Computed values

CaPd₃Bi₂ (C2/m, #12) by DFT (r2SCAN) → atomic volume 21.9 Å³ per atom
Mg₂Cd₂Te₃S (C2, #5) by the study of doping limits (r2SCAN+rVV10, against HSE06's band edges) → n-type pinning energy below the CBM -0.136 eV, lowest Fermi level attainable by p-type doping, referenced to the VBM 0.16 eV